Simulation summary

Calculations on CdSbBr in P21/m with PET-OMAD-S+D3(BJ) (machine-learned potential) (remark: doubtful: this method may have relaxed the cell to another structure than the given one) yield a volume of 29 Å³/atom.

With r²SCAN, we obtain for PdCoNb4Ti6 in I4/mmm (biaxial ε∥ = +1.5%, (110) plane) a volume of 16 Å³/atom.

With BEEF-vdW, we obtain for AlInSc2N4 in C2/m (uniaxially strained by -1.6% along [100]) an energy relative to the unstrained cell of 3.177 meV/atom and a uniaxial stress, positive in tension of -5.533 GPa.

With rVV10, we obtain for TiSn2S3Se3 in P3m1 (remark: doubtful: the gap is so narrow that the bands may be inverted) a mean electron mass of 0.71 m_e.

With LDA, we obtain for MoTiS2Se2 in P-6m2 an elastic constant C33 of 65.35 GPa, an elastic constant C44 of 10.70 GPa and a Poisson's ratio (Hill average) of 0.281.

With TASK, we obtain for BaHfAs2O8 in C2/m (remark: doubtful) a hole mass (harmonic mean over directions) of 4.169 m_e.

With LDA, we obtain for chromium tetraboride in Immm a density of states within about 0.2 eV of the Fermi level of 0.111 states/eV per atom.

Calculations on LiSrSb in P63/mmc with HSE06 yield an energy of formation of -1.1 eV/atom.